First-principles data

| compound | space group | method | density of states at the Fermi level [per eV per atom] |
|---|---|---|---|
| C2Hf3 | R-3m | r2SCAN meta-GGA | 0.47 |
| AlNiPt | I4mm | r2SCAN meta-GGA | 0.42 |